With harmonic transition-state theory on optB88-vdW//rev-vdW-DF2, we obtain for SiF2N(CH3)2* dissociating to N(CH3)2* + SiF2* on Mo/Si-terminated tetragonal MoSi2 (110) (remark: the same calculation in rev-vdW-DF2 missed its lab check on barriers) a log10(kf/s⁻¹) at 200 °C of 3.4, a log10(kf/s⁻¹) at 300 °C of 5.1, a log10(kf/s⁻¹) at 400 °C of 6.4 and a log10 of the site-normalized backward rate constant in s⁻¹ at unit coverages, 300 °C of 8.3.

Calculations on the reaction CH2* → CH* + H* on Al/Cu-terminated η2-CuAl(001) (axes b < c < a) with harmonic transition-state theory on r2SCAN+rVV10//rev-vdW-DF2 (remark: the same calculation in rev-vdW-DF2 missed its lab check on barriers) yield a log10(kf/s⁻¹) at 200 °C of -0.9, a log10(kf/s⁻¹) at 300 °C of 1.6, a log10(kf/s⁻¹) at 400 °C of 3.3 and a log10 of the site-normalized backward rate constant in s⁻¹ at unit coverages, 300 °C of 3.8.

With harmonic transition-state theory on rev-vdW-DF2, we obtain for the reaction RuO(chd)* → Ru(chd)* + O* on Ru(10-15) precovered with 11.8 O per nm² (1.35 nm² cell, chd: 1,3-cyclohexadiene) (remark: this method missed its lab check on clean surfaces' barriers; the layer rearranges into a higher form than its reference, and a lower one may exist; an adsorbed state may be short-lived; the search may have missed a lower arrangement of the layer; may be too fast, as any rise to the separated fragments isn't counted) a log10(kf/s⁻¹) at 200 °C of 11.8, a log10(kf/s⁻¹) at 300 °C of 12.0 and a log10(kf/s⁻¹) at 400 °C of 12.1.

With harmonic transition-state theory on RPBE//rev-vdW-DF2, we obtain for the reaction Si2H6* → 2 SiH3* on Ni/Si-terminated NiSi(111) precovered with 1.9 (Cp) per nm² (1.54 nm² cell) (remark: only an estimate, as no saddle converged; the reactant is unbound in this method, so this means little) a log10(kf/s⁻¹) at 200 °C of 3.8, a log10(kf/s⁻¹) at 300 °C of 4.9 and a log10(kf/s⁻¹) at 400 °C of 5.7.